Simulation summary

crystal, system, functional, remark, result
the reaction TaCl5* → TaCl4* + Cl* on Si-terminated TaSi2(10-12) precovered with 17.7 Ta per nm², 1.53 nm² cell, harmonic transition-state theory on rev-vdW-DF2, "this method missed its lab check on clean surfaces' barriers; the surface itself rearranges; an adsorbed state may be short-lived; it may split as it lands; the layer has a lower arrangement that the search missed; may be too fast, as any rise to the separated fragments isn't counted", log10 of the rate constant of the forward reaction in s⁻¹ at 200 °C 9.9; log10 of the rate constant of the forward reaction in s⁻¹ at 300 °C 10.3; log10 of the rate constant of the forward reaction in s⁻¹ at 400 °C 10.7
Cl transfer from adsorbed SiCl3OH to the Mo/Si-terminated tetragonal MoSi2(110) surface to give SiCl2OH* and Cl*, -, harmonic transition-state theory on rev-vdW-DF2, this method missed its lab check on barriers, "log10 of the rate constant of the forward reaction in s⁻¹ at 200 °C 12.1; log10 of the rate constant of the forward reaction in s⁻¹ at 300 °C 12.2; log10 of the rate constant of the forward reaction in s⁻¹ at 400 °C 12.2; log10 of the reverse rate constant in s⁻¹ at 300 °C, per site at unit coverages 8.2; log10 of the fraction of gas-phase collisions with the surface that lead to reaction at 300 °C 0.0"
Ir(cod)(Cp)* → Ir(cyclo[CH2CH2CHCHCH2CHCHCH])(Cp)* + H* on Ir(100), "cod: 1,5-cyclooctadiene", harmonic transition-state theory on rev-vdW-DF2, this method missed its lab check on barriers, log10 of the rate constant of the forward reaction in s⁻¹ at 200 °C 6.3; log10 of the rate constant of the forward reaction in s⁻¹ at 300 °C 7.4; log10 of the rate constant of the forward reaction in s⁻¹ at 400 °C 8.2; log10 of the fraction of gas-phase collisions with the surface that lead to reaction at 300 °C 0.0
reaction Ru(cymene)* → Ru(cyclo[C(CH(CH2)(CH3))CHCHC(CH3)CHCH])* + H* on Ru(10-15), cymene: p-cymene, harmonic transition-state theory on optB88-vdW//rev-vdW-DF2, "the same calculation in rev-vdW-DF2 missed its lab check on barriers; an adsorbate's ring lies on the surface, and has nearly left its metal", log10 of the rate constant of the forward reaction in s⁻¹ at 200 °C 9.5; log10 of the rate constant of the forward reaction in s⁻¹ at 300 °C 10.1; log10 of the rate constant of the forward reaction in s⁻¹ at 400 °C 10.6
surface reaction Al(CH3)2Cl* → Al(CH3)2* + Cl* over Al3Sc(111) (Al/Sc termination) at an acac coverage of 2.5 per nm², "2.03 nm² cell, acac: acetylacetonate", harmonic transition-state theory on optB88-vdW//rev-vdW-DF2, "the same calculation in rev-vdW-DF2 missed its lab check on clean surfaces' barriers; the barrier may be too high, as the path starts above the reactants' lowest state; may be too fast, as any rise to the separated fragments isn't counted", "log10 of the rate constant of the forward reaction in s⁻¹ at 200 °C 3.9; log10 of the rate constant of the forward reaction in s⁻¹ at 300 °C 5.3; log10 of the rate constant of the forward reaction in s⁻¹ at 400 °C 6.3; log10(reaction probability per collision from the gas) at 300 °C, site blocking by the layer ignored -0.4"
"CH3* → CH2* + H* on CoAl(110), Al/Co termination, 7.7 CH3 per nm² precoverage", lateral cell area: 0.91 nm², harmonic transition-state theory on rev-vdW-DF2, this method missed its lab check on clean surfaces' barriers; the program warned about an electronic state, log10 of the rate constant of the forward reaction in s⁻¹ at 200 °C 8.8; log10 of the rate constant of the forward reaction in s⁻¹ at 300 °C 9.6; log10 of the rate constant of the forward reaction in s⁻¹ at 400 °C 10.1
dissociation of adsorbed CH3C(CH)(CH3)NH2 into adsorbed CH3C(C)(CH3)NH2 and H on W(110), -, harmonic transition-state theory on optB88-vdW//rev-vdW-DF2, the same calculation in rev-vdW-DF2 missed its lab check on barriers, "log10 of the rate constant of the forward reaction in s⁻¹ at 200 °C 11.3; log10 of the rate constant of the forward reaction in s⁻¹ at 300 °C 11.6; log10 of the rate constant of the forward reaction in s⁻¹ at 400 °C 11.9; log10 of the reverse rate constant in s⁻¹ at 300 °C, per site at unit coverages 4.9"
conversion of adsorbed CHC(CF3)O and adsorbed oxygen into adsorbed CC(CF3)O and adsorbed OH on Rh(100), -, harmonic transition-state theory on r2SCAN+rVV10//rev-vdW-DF2, the same calculation in rev-vdW-DF2 missed its lab check on barriers, "log10 of the forward reaction rate per site in s⁻¹ at unit coverages and 200 °C 3.6; log10 of the forward reaction rate per site in s⁻¹ at unit coverages and 300 °C 5.2; log10 of the forward reaction rate per site in s⁻¹ at unit coverages and 400 °C 6.3; log10 of the reverse rate constant in s⁻¹ at 300 °C, per site at unit coverages 7.1"
bond scission in Nb(CH3)3Cl2* to give Nb(CH3)2Cl2* and CH3* on Si-terminated NbSi2(10-12) with a pre-existing Cl adlayer of 7.8 atoms per nm², lateral cell area: 1.53 nm², harmonic transition-state theory on r2SCAN+rVV10//rev-vdW-DF2, "the same calculation in rev-vdW-DF2 missed its lab check on clean surfaces' barriers; the surface itself rearranges; an adsorbed state may be short-lived; the layer has a lower arrangement that the search missed; DFT didn't follow the whole path; may be too fast, as any rise to the separated fragments isn't counted", log10 of the rate constant of the forward reaction in s⁻¹ at 200 °C 5.6; log10 of the rate constant of the forward reaction in s⁻¹ at 300 °C 6.7; log10 of the rate constant of the forward reaction in s⁻¹ at 400 °C 7.5
dissociation of adsorbed ZnI2 into adsorbed ZnI and I on Mo(110), -, harmonic transition-state theory on r2SCAN+rVV10//rev-vdW-DF2, the same calculation in rev-vdW-DF2 missed its lab check on barriers; a bond is so stretched that an adsorbate may be little more than its pieces, "log10 of the rate constant of the forward reaction in s⁻¹ at 200 °C 11.8; log10 of the rate constant of the forward reaction in s⁻¹ at 300 °C 11.8; log10 of the rate constant of the forward reaction in s⁻¹ at 400 °C 11.9; log10 of the reverse rate constant in s⁻¹ at 300 °C, per site at unit coverages 8.3"
dissociation of adsorbed CH2CCH into CH2CC* and H* on Al-terminated Ni2Al3(10-11), -, harmonic transition-state theory on rev-vdW-DF2, this method missed its lab check on barriers, "log10 of the rate constant of the forward reaction in s⁻¹ at 200 °C -1.8; log10 of the rate constant of the forward reaction in s⁻¹ at 300 °C 0.9; log10 of the rate constant of the forward reaction in s⁻¹ at 400 °C 2.8; log10 of the reverse rate constant in s⁻¹ at 300 °C, per site at unit coverages 4.1"
dissociation of adsorbed AlCl3 into adsorbed AlCl2 and adsorbed Cl on the Al-terminated (100) surface of RuAl precovered with 5.6 Cl per nm², lateral cell area: 1.07 nm², harmonic transition-state theory on RPBE//rev-vdW-DF2, "the saddle has no imaginary mode on a rigid slab; the search may have missed a lower arrangement of the layer; may be too fast, as any rise to the separated fragments isn't counted", log10 of the rate constant of the forward reaction in s⁻¹ at 200 °C 7.2; log10 of the rate constant of the forward reaction in s⁻¹ at 300 °C 8.2; log10 of the rate constant of the forward reaction in s⁻¹ at 400 °C 8.9
the reaction CHNH2* → CNH2* + H* on Co/Si-terminated CoSi2(110), -, harmonic transition-state theory on optB88-vdW//rev-vdW-DF2, the same calculation in rev-vdW-DF2 missed its lab check on barriers, "log10 of the rate constant of the forward reaction in s⁻¹ at 200 °C 4.6; log10 of the rate constant of the forward reaction in s⁻¹ at 300 °C 6.2; log10 of the rate constant of the forward reaction in s⁻¹ at 400 °C 7.4; log10 of the reverse rate constant in s⁻¹ at 300 °C, per site at unit coverages 8.8"
the reaction SiN(CH3)2* → N(CH3)2* + Si* on Ni/Si-terminated NiSi(010) (axes b < a < c), -, harmonic transition-state theory on optB88-vdW//rev-vdW-DF2, the same calculation in rev-vdW-DF2 missed its lab check on barriers, "log10 of the rate constant of the forward reaction in s⁻¹ at 200 °C 10.9; log10 of the rate constant of the forward reaction in s⁻¹ at 300 °C 11.4; log10 of the rate constant of the forward reaction in s⁻¹ at 400 °C 11.7; log10 of the reverse rate constant in s⁻¹ at 300 °C, per site at unit coverages 12.0"
dissociation of adsorbed AlBrCl into AlCl* and Br* on Al-terminated ZrAl3(110) (D0₂₃ structure), -, harmonic transition-state theory on RPBE//rev-vdW-DF2, -, "log10 of the rate constant of the forward reaction in s⁻¹ at 200 °C 10.7; log10 of the rate constant of the forward reaction in s⁻¹ at 300 °C 11.0; log10 of the rate constant of the forward reaction in s⁻¹ at 400 °C 11.3; log10 of the reverse rate constant in s⁻¹ at 300 °C, per site at unit coverages 10.6"
reaction Al(acac)* → Al* + acac* on Al-terminated NiAl(100), acac: acetylacetonate, harmonic transition-state theory on RPBE//rev-vdW-DF2, DFT didn't follow the whole path, "log10 of the rate constant of the forward reaction in s⁻¹ at 200 °C 9.0; log10 of the rate constant of the forward reaction in s⁻¹ at 300 °C 9.7; log10 of the rate constant of the forward reaction in s⁻¹ at 400 °C 10.2; log10 of the reverse rate constant in s⁻¹ at 300 °C, per site at unit coverages 4.0"